r2SCAN+rVV10 run on vanadium dioxyfluoride (Pmmn) finished: formation enthalpy = -2.6 eV/atom
r2SCAN+rVV10 run on Th2SbN2 (I4/mmm) finished: formation enthalpy = -1.8 eV/atom
GGA-PBE run on Pb3O2Te (P21/m) finished: formation enthalpy = -0.9 eV/atom
r2SCAN meta-GGA run on NbMn6Al2Ge4 (P6/mmm) finished: formation enthalpy = -0.2 eV/atom
r2SCAN+U run on Li4MnF8 (P2) finished: formation enthalpy = -2.9 eV/atom
r2SCAN+D4 run on mercury telluride (P63/mmc) finished: formation enthalpy = 0.0 eV/atom; vs experimental value: HgTe (F-43m): formation enthalpy = -33.89 kJ/mol
r2SCAN meta-GGA run on Ba2Mn3CoAs4 (P42/mcm) finished: formation enthalpy = -0.9 eV/atom
r2SCAN meta-GGA run on LiBrF4 (P42/m) finished: formation enthalpy = -1.7 eV/atom
GGA-PBE run on Sc4SiSb2 (I4/mcm) finished: formation enthalpy = -0.8 eV/atom
r2SCAN meta-GGA run on Pt3B (P63/mcm) finished: formation enthalpy = -0.2 eV/atom
r2SCANh run on Zn2SiS4 (Pmc21) finished: formation enthalpy = -0.9 eV/atom
r2SCAN meta-GGA run on Ca2CoNi2Rh (C2/m) finished: formation enthalpy = -0.2 eV/atom
HSE06 hybrid DFT run on BaAu2O4 (Cmmm) finished: formation enthalpy = -0.9 eV/atom
r2SCAN+rVV10 run on NaYSi2O4(OH)4 (I-4) finished: formation enthalpy = -2.4 eV/atom
r2SCAN+rVV10 run on CsRbSe (F-43m) finished: formation enthalpy = -1.3 eV/atom
r2SCAN meta-GGA run on SrRhF7 (P-1) finished: formation enthalpy = -2.5 eV/atom